{"formula": "CaV4Sb12", "sg": "No. 204", "xc": "DFT (PBE)", "average volume per atom [Å³/atom]": 26}
{"formula": "WMoN2", "sg": "No. 156", "case": "(10-10) biaxial strain, ε = +1.5%", "xc": "DFT (PBE)", "unit cell dimension c [Å]": 6.447, "calculated density [g/cm^3]": 10.65, "average nearest-neighbor distance ⟨d_NN⟩ [Å]": 2.019, "smallest first-neighbour distance of tungsten [Å]": 2.009, "longest W–X distance (X = first-shell neighbor) [Å]": 2.089, "(10-10) out-of-plane strain [%]": -1.705}
{"formula": "Na8Ag6Fe2O9", "sg": "No. 147", "xc": "PBE+U", "maximum site-projected spin moment [μ_B]": 4.150}
{"formula": "Co2PdNi2", "sg": "No. 166", "case": "(0001) biaxial strain, ε = -1%", "xc": "DFT (PBEsol)", "cell length a [Å]": 2.512, "unit cell dimension c [Å]": 30.86, "calculated density [g/cm^3]": 10.09, "average nearest-neighbor distance ⟨d_NN⟩ [Å]": 2.443, "smallest first-neighbour distance of palladium [Å]": 2.512, "longest Pd–X distance (X = first-shell neighbor) [Å]": 2.631}
{"formula": "TiNbRu4Al2", "sg": "P4/mmm", "case": "-1% biaxial strain in the (001) plane", "xc": "vdW-DF", "D(E) averaged from about 0.2 eV below to about 0.2 eV above E_F [states/eV per atom]": 0.632, "total energy per atom referenced to zero strain [meV/atom]": 3.340, "average in-plane stress (tensile positive) [GPa]": -3.728}
{"formula": "rock-salt NaCl", "sg": "No. 225", "xc": "GW (G0W0 from PBE)", "theoretical energy band gap [eV]": 8.1, "lab value": "band gap 9.0 eV (approximate value)"}
{"formula": "BeAu2", "sg": "No. 139", "xc": "optB88-vdW", "D(E) averaged from about 0.2 eV below to about 0.2 eV above E_F [states/eV per atom]": 0.245, "mean magnitude of the group velocity on the Fermi surface [10⁵ m/s]": 11.19}
{"formula": "aluminium orthovanadate (AlVO4)", "sg": "No. 113", "case": "P = 4 GPa", "xc": "PBE0", "theoretical energy band gap [eV]": 2.8}
{"formula": "La2WO6", "sg": "No. 121", "case": "(001) biaxial strain, ε = +2%", "xc": "DFT (PBEsol)", "total energy per atom referenced to zero strain [meV/atom]": 4.410, "average in-plane stress (tensile positive) [GPa]": 2.265}
{"formula": "K2BiSbO6", "sg": "No. 146", "case": "(10-10) biaxial strain, ε = -4.5%", "xc": "DFT (PBE)", "total energy per atom referenced to zero strain [meV/atom]": 23.18, "average in-plane stress (tensile positive) [GPa]": -4.856}
{"formula": "Sn2Si3Ge5", "sg": "No. 119", "case": "uniaxially strained by -2.4% along [110]", "xc": "MS2", "average volume per atom [Å³/atom]": 24}
{"formula": "AuInO3", "sg": "No. 15", "case": "(010) biaxial strain, ε = -1%", "xc": "PET-MAD-S 1.6 (machine-learned potential)", "total energy per atom referenced to zero strain [meV/atom]": 1.689, "average in-plane stress (tensile positive) [GPa]": -2.117}
{"formula": "quartz-type germanium(IV) oxide", "xc": "HSE03", "theoretical energy band gap [eV]": 5.1, "lab value": "band gap 6.6 eV (hexagonal, quartz type)"}
{"formula": "CuCo2BiO4", "sg": "C2/m", "case": "at 5 GPa", "xc": "DFT (PBEsol)", "cell length a [Å]": 12.64, "unit-cell edge length b [Å]": 2.906, "unit cell dimension c [Å]": 4.790, "calculated density [g/cm^3]": 8.652, "average nearest-neighbor distance ⟨d_NN⟩ [Å]": 1.951, "smallest first-neighbour distance of copper [Å]": 2.134}
{"formula": "WMoS2Se2", "sg": "No. 156", "case": "(0001) biaxial strain, ε = +1.5%", "xc": "GFN1-xTB (tight binding)", "average volume per atom [Å³/atom]": 19}
{"formula": "CuCo2AlO4", "sg": "C2/m", "case": "at 6 GPa", "xc": "DFT (PBE)", "average volume per atom [Å³/atom]": 10}
{"formula": "MnGa4", "sg": "Im-3m", "case": "+3.6% biaxial strain in the (001) plane, other dimensions held", "xc": "PET-OMat-S (machine-learned potential)", "total energy per atom referenced to zero strain [meV/atom]": 25.85, "average in-plane stress (tensile positive) [GPa]": 5.942}
{"formula": "Ti2CN", "sg": "Pmmn", "xc": "MACE-MPA-0 (machine-learned potential)", "average volume per atom [Å³/atom]": 10}
{"formula": "Ti3In", "sg": "No. 194", "case": "constrained to the Ti3Al lattice", "xc": "DFT (PBEsol)", "remark": "doubtful", "D(E) averaged from about 0.2 eV below to about 0.2 eV above E_F [states/eV per atom]": 0.767}
{"formula": "SnAg2Cu", "sg": "Fm-3m", "case": "at 12 GPa", "xc": "DFT (PBEsol)", "D(E) averaged from about 0.2 eV below to about 0.2 eV above E_F [states/eV per atom]": 0.215}
{"formula": "Ti3N2O3", "sg": "Cmcm", "xc": "DFT (PBEsol)", "calculated density [g/cm^3]": 4.031, "average nearest-neighbor distance ⟨d_NN⟩ [Å]": 1.954, "cell length a [Å]": 3.811, "unit-cell edge length b [Å]": 9.703, "unit cell dimension c [Å]": 9.786, "average distance from the Ti site to its 6 nearest neighbors [Å]": 1.998}
{"formula": "Cu2MnSn", "sg": "No. 63", "case": "-2.25% (100) biaxial strain, out-of-plane dimension fixed", "xc": "r2SCAN meta-GGA", "average nearest-neighbor distance ⟨d_NN⟩ [Å]": 2.630, "smallest first-neighbour distance of copper [Å]": 2.603, "longest Cu–X distance (X = first-shell neighbor) [Å]": 3.021}
{"formula": "Co3Zn6Al4", "sg": "No. 194", "xc": "DFT (PBE)", "average volume per atom [Å³/atom]": 14}
{"formula": "WCu5", "sg": "P6322", "case": "at 6 GPa", "xc": "WC", "theoretical energy band gap [eV]": 0.0}